Task: estimate the r2SCAN result for In2Cu3Ca (Cmcm).
Answer: ⟨q_Bader⟩(Ca) 1.41 e, ⟨q_Bader⟩(Cu) -0.47 e and ⟨q_Bader⟩(In) 0.00 e

Task: estimate the r²SCAN+rVV10 result for In2Se3 (Imm2).
Answer: ⟨q_Bader⟩(In) 1.11 e and ⟨q_Bader⟩(Se) -0.74 e

Task: estimate the r²SCAN+rVV10 result for RbGeVTe3 (P2_1/m).
Answer: ⟨q_Bader⟩(Rb) 0.79 e, ⟨q_Bader⟩(Ge) 0.28 e, ⟨q_Bader⟩(V) 1.18 e and ⟨q_Bader⟩(Te) -0.75 e

Q: What does r2SCAN give for AgCoLi2H6 (P-3m1)?
A: The ⟨q_Bader⟩(Li) is 0.90 e, the ⟨q_Bader⟩(Co) is 0.25 e, the ⟨q_Bader⟩(Ag) is 0.28 e and the ⟨q_Bader⟩(H) is -0.39 e.

Task: estimate the r2SCAN result for Ta5Co (C2/m).
Answer: ⟨q_Bader⟩(Ta) 0.17 e and ⟨q_Bader⟩(Co) -0.86 e

Q: What does r2SCAN give for Al2MgGe2 (P-3m1)?
A: The ⟨q_Bader⟩(Mg) is 1.62 e, the ⟨q_Bader⟩(Al) is 1.81 e and the ⟨q_Bader⟩(Ge) is -2.62 e.

Task: estimate the r2SCAN result for InAg3Sr (Cm).
Answer: ⟨q_Bader⟩(Sr) 1.42 e, ⟨q_Bader⟩(Ag) -0.47 e and ⟨q_Bader⟩(In) -0.01 e

Q: What does r2SCAN give for Rh5Mg3 (Cmmm)?
A: The ⟨q_Bader⟩(Mg) is 1.59 e and the ⟨q_Bader⟩(Rh) is -0.96 e.